Within optB88-vdW, a neutral Zr vacancy (site 2 of 5) in Mg3HfZr12 in P4/mmm (32-atom cell) is found to have a density of states within about 0.4 eV of the Fermi level of 1.125 states/eV per atom. Within r²SCAN+rVV10, vanadium incorporated on the Sn sublattice in SrSnO3 in Imma (1 out of 6) is found to have a net spin moment of the cell of 1 μB and a largest spin moment on one atom of 0.856 μB. HfGaS in P4/nmm was studied in BEEF-vdW, where its density of states within about 0.4 eV of the Fermi level equals 0.371 states/eV per atom. Within mBEEF, Pb incorporated on the Cu sublattice (PbCu) in 2H-YCuO2 in P63/mmc (1 out of 8) is found to have a net spin moment of the cell of 0.999 μB and a largest spin moment on one atom of 0.245 μB. Within PET-OMat-S (machine-learned potential), Zn incorporated on the Pd sublattice (ZnPd) in La2CoPdC in P4/mmm (1 out of 6) is found to have a substitution energy of 0.92 eV. Ni substituting for Pt in MgScPtCu in F-43m (1 in 8) was studied in r²SCAN+rVV10, where its density of states within about 0.4 eV of the Fermi level equals 0.541 states/eV per atom. La4Ag6CuNi in Fmm2 was studied in HSE06 (remark: doubtful: it includes the strain energy of another functional's geometry), where its energy of mixing from La2Ag3Cu and La2Ag3Ni in the Pmm2 structure equals 1.169 meV/atom. Bi incorporated on the Sb sublattice (BiSb) in Pd5Cu2Sb in Fmmm (1 out of 4) was studied in PBEsol, where its density of states within about 0.4 eV of the Fermi level equals 0.550 states/eV per atom. Within PBEsol, Fe6Co5Ni in P-3m1 is found to have a lowest optical phonon at the zone centre (negative if imaginary) of 87.28 cm⁻¹. Within PBEsol, TaNbMoMn in P4mm is found to have an elastic constant C13 of 148.2 GPa, an elastic constant C33 of 422.7 GPa, an elastic constant C44 of 64.35 GPa, a Poisson's ratio (Hill average) of 0.337, a longitudinal speed of sound in a polycrystal of 5.536 km/s and a transverse speed of sound in a polycrystal of 2.747 km/s. The (001) surface of Ca2AgGaN in P21/m (14.7 Å film) was studied in PBEsol, where its surface energy equals 0.60 J/m². Within r2SCAN, the neutral W vacancy (VW) (site 2 of 2) in W2TiMoTe8 in P3m1 (supercell size: 36 atoms, reference: pure elements) (remark: doubtful: it includes the strain energy of another functional's geometry) is found to have a formation energy of 3.14 eV. Sb substituting for Mg in akimotoite (MgSiO3) in R-3 (1 in 14) was studied in PBEsol (remark: doubtful: the cell isn't fully relaxed), where its net spin moment of the cell equals 1 μB and its largest spin moment on one atom equals 0.210 μB. Cs2K4I5Br in Amm2 was studied in PET-OMat-S (machine-learned potential), where its formation energy equals -1.64 eV per atom. As measured, PbI2 (P-3m1) has a band gap of 2.55 eV. Within HSE06, PbI2 in Cmc21 is found to have a calculated band gap of 2.95 eV. Mo2Se3S in P-1 was studied in r²SCAN+D3(BJ), where its density of states within about 0.4 eV of the Fermi level equals 0.277 states/eV per atom.